According to DFT-HSE06, Mg2OS in #59 (at 6 GPa) has a calculated min. direct gap of 4.320 eV.

According to rev-vdW-DF2, Ge2BiGaTe5 in #8 (on the lattice of Ge2BiSbTe5) has a calculated min. direct gap of 0.295 eV.

According to DFT (LDA), AlP in #136 has a calculated min. direct gap of 1.694 eV. Experiment gives AlP (phase not stated) a smallest direct gap of 3.62 eV (77 K).

At the DFT-r2SCAN level, Mg4Bi2O in #139 shows a calculated min. direct gap of 1.006 eV.

According to r2SCAN+D3(BJ)+SOC, TiSnPtS6 in #146 (at 2 GPa) has a calculated min. direct gap of 0.871 eV.

At the r2SCAN-L level, YAlN2 in P2/m shows a calculated min. direct gap of 1.077 eV.

At the HISS level, MgBeZnSe3 in P3m1 shows a calculated min. direct gap of 3.673 eV.

According to B3LYP, BaWSe4 in #88 has a calculated min. direct gap of 2.151 eV.

According to M06-SX, CsAlO2 in I-42d (on the lattice of RbAlO2) has a calculated min. direct gap of 7.509 eV.

At the PBEsol+D3(BJ) level, AlB2N3 in #119 shows a calculated min. direct gap of 3.465 eV.

At the DFT-PBEsol level, ordered Rb0.5K1.5NaAs in #156 shows a calculated min. direct gap of 0.182 eV.

According to TPSSh, BaHfV2O8 in #164 (-1% biaxial strain in the (10-10) plane) has a calculated min. direct gap of 4.122 eV.

At the PBE0+SOC level, Rb2PdS2 in #71 (-0.5% uniaxial strain along [100]) shows a calculated min. direct gap of 3.588 eV.

According to DFT-HSE06, ordered Hg0.4Zn0.6S0.4Te0.6 in #44 (+1% uniaxial strain along [100]) has a calculated min. direct gap of 0.757 eV, a strain-induced change in total energy of 0.516 meV atom⁻¹ and an applied uniaxial stress (σ > 0 for tension) of 0.598 GPa.

According to DFT-HSE06, Li3TaSe2Te2 in #35 (-0.75% uniaxial strain along [010]) has a calculated min. direct gap of 3.121 eV.

According to HSE06+D3, ordered GaTe0.5S0.5 in #186 has a calculated min. direct gap of 1.460 eV.